Simulation summary

- RbKCaSnO4 in No. 10: Hartree-Fock (remark: doubtful: it includes the strain energy of another functional's geometry) ΔH_mix relative to K2CaSnO4 (P2/m) and Rb2CaSnO4 (P2/m) -13.19 meV atom⁻¹